Within rev-vdW-DF2//r2SCAN+rVV10, the etch step (*Ge)(*GeH)GeF2 + H2O(g) → (*Ge)GeF2(OH) + *GeH2 (H2O breaking the Ge-Ge chain bond; once the site has reacted with 1 HF) on H/Ge(110) at a coverage of one H on every top-layer Ge atom (1.36 nm² cell) (remark: not checked against measurements) is found to have an adsorption energy before reaction (negative if bound) of -0.28 eV and a reaction energy (from the separated reactants to the product) of 0.43 eV. Within transition-state theory on RPBE with r2SCAN+rVV10's prefactor, an individual Mn adatom on W(110) at +1.5% (tensile) in-plane biaxial strain (remark: not checked against measurements) is found to have a rate per path of hopping in the easiest direction (25 °C) of 4.7e+06 s⁻¹, a rate per path of hopping in the easiest direction (100 °C) of 6.6e+07 s⁻¹, a rate per path of hopping in the easiest direction (250 °C) of 1.3e+09 s⁻¹ and a rate per path of hopping in the easiest direction (400 °C) of 7.2e+09 s⁻¹. CH$_2$CCHNH* → CH$_2$CCHN* + H* on Al/Cu-terminated θ-CuAl$_2$(101) was studied in harmonic transition-state theory on r2SCAN+rVV10//rev-vdW-DF2 (remark: the same calculation in rev-vdW-DF2 missed its lab check on barriers; the surface itself rearranges), where its log10 of the backward rate constant in s⁻¹ (300 °C, per site at unit coverages) equals -1.2. Within PBEsol on r2SCAN geometries, Ag incorporated on the Ta sublattice in TiTaN$_2$ (I4$_1$/amd) (an ordered alloy) (remark: not checked against measurements) is found to have a solution energy (against bulk Ag and bulk Ta) of 4.82 eV. Within DFT-LDA, layered hexagonal (held flat) AlN with Sr on 12.5% of the cation sites and Ti on 12.5% of the cation sites (stress-free, one quasi-random Al36Sr6Ti6N48 cell) (remark: not checked against measurements) is found to have an energy relative to the wurtzite phase of 167.6 meV per formula unit. Within r2SCAN meta-GGA, an In atom (bonded to 6 O; 3.07 Å from the defect) at interstitial H (charge -1; as H on metal; nearest metals In at 1.9 Å, In at 2.0 Å, Zn at 2.9 Å, In at 3.1 Å and In at 3.1 Å) in amorphous In-Zn mixed oxide with a molar In-to-Zn ratio of 2:1 (remark: such values missed their lab check, which had only other elements; a learned potential made the glass; usually not the lowest form at this charge) is found to have a quadrupole coupling C_Q of ¹¹⁵In of -192 MHz and a field-gradient asymmetry η of 0.18. NiCp(NO) adsorbed on Al/Ni-terminated NiAl(110) precovered with 3.0 (Cp) per nm² (1.64 nm² cell) was studied in rev-vdW-DF2, where its net Bader charge on the adsorbate equals -1.74 e, its work function change on adsorption equals 0.10 eV and its highest harmonic wavenumber of the adsorbate equals 3183 cm-1. Within RPBE//rev-vdW-DF2, the reaction NiCl2* + SiH3* → NiCl* + SiH3Cl* on Ni/Si-terminated NiSi(010) (axes b < a < c) (remark: a pose with a barely broken bond is lower) is found to have an activation barrier from the separately adsorbed reactants of 0.48 eV. V substituted at the Mo position in non-crystalline MoN (mean over sites) was studied in PBEsol on r2SCAN geometries (remark: not checked against measurements; a learned potential made the glass; only 2 sites gave a value; sites were chosen for an easy hop of the host's atom), where its binding energy to a neighbouring Mo vacancy (positive if they attract) equals -0.14 eV and its activation energy of the vacancy hop relative to Mo's own (barrier difference less binding) equals 0.05 eV. Within binary-encounter-Bethe (BEB) theory on G0W0 levels//ωB97X-D3(BJ), gaseous NbF5(NHMe2) (name: (dimethylamine)pentafluoroniobium) (remark: not checked against measurements) is found to have a total electron-impact ionization cross section at 100 eV of 17.7 Å², a total electron-impact ionization cross section at 200 eV of 15.6 Å², a total electron-impact ionization cross section at 500 eV of 9.94 Å² and a total electron-impact ionization cross section at 1000 eV of 6.24 Å². (Zn, Zr)-codoped w-GaN with Zn on 8.33% and Zr on 8.33% of cation sites ((0001) film at +2% biaxial strain, one quasi-random Ga40Zn4Zr4N48 cell) was studied in DFT-LDA (remark: not checked against measurements), where its static permittivity perpendicular to c (at fixed strain) equals 11.26 and its static permittivity along c (at fixed strain) equals 14.17. gaseous GaCl2(hfac)⁺ (doublet, cation of: dichloro(hexafluoroacetylacetonato)gallium) was studied in ωB97X-D3(BJ), where its Hirshfeld charge on the Ga atom equals 0.57 e, its Hirshfeld charge on each Cl atom equals -0.11 e, its Hirshfeld charge on the hexafluoroacetylacetonato ligand equals 0.64 e, its Hirshfeld spin population on the Ga atom equals 0.01, its Hirshfeld spin population on each Cl atom equals 0.01 and its Hirshfeld spin population on the hexafluoroacetylacetonato ligand equals 0.98. BAs (F$\bar{4}$3m) (in shear on (001) along [100], other stresses relaxed) was studied in r2SCAN meta-GGA, where its volume change (at 21% shear strain) equals 1.8 %, its volume change (at 24.5% shear strain) equals 2.4 %, its volume change (at 28% shear strain) equals 2.8 %, its volume change (at 31.5% shear strain) equals 3.2 %, its volume change (at 35% shear strain) equals 3.7 % and its volume change (at 37.2% shear strain) equals 3.6 %. Within LAK on r2SCAN geometries, an O atom (bonded to 4 Zn at 1.95 to 2.02 Å) in amorphous In-Zn mixed oxide with a molar In-to-Zn ratio of 1:3 (defect-free, quenched sample 7) (remark: such values missed their lab check; a learned potential made the glass) is found to have a quadrupole coupling C_Q of ¹⁷O of -1.49 MHz. the gas-phase dissociative electron attachment e⁻ + YCl3(OMe2) → YCl2(OMe2) + Cl⁻ was studied in CCSD(T)//ωB97X-D3(BJ) (remark: not checked against measurements), where its thermochemical threshold energy at 0 K equals 2.13 eV. Within r2SCAN+rVV10, the band of the O-H stretch of hydrogen-bonded OH bonded to Si (one mode per cell) at the reacting site before the step O-Ru(C5H5)* + HCOOH → O-Ru(O2CH)* + CpH (earlier: RuCp2 binds at O-H and loses Cp as CpH) on α-cristobalite SiO$_2$(101) surface with 4.9 single silanol groups per nm² (1.6 nm² cell) is found to have a mean length of the stretching bonds of 0.977 Å, a Cartesian force constant between the bond's two atoms (along the bond) of 43.5 eV/Å² and a hydrogen-bond length from H to O of 2.10 Å.